compound & space group & system & method & remark & net spin moment [Bohr magnetons per atom] & expt. \\
\hline
Co2Fe5Sn & I4/mmm & - & DFT (PBEsol) & - & 1.90 & - \\
AlFeRu2 & Fm-3m & ε_biax = +1.6% in the (110) plane, all other strains zero & hybrid DFT (HSE06) & not the ground state & 0.81 & - \\
MnCo4Al5 & P4/mmm & on the lattice of MnCo4Ga5 & AM05 & - & 0.24 & - \\
dicobalt boride (Co2B) & I4/mcm & FM & DFT (PBEsol) & - & 0.59 & Co2B (I4/mcm): saturation moment per atom = 0.507 μB (printed per 3d atom) \\